Computed values

Task: estimate the PBE result for orthorhombic Cd3CoS3Se (Amm2).
Answer: average nearest-neighbor distance around Se (CN = 4) 2.607 Å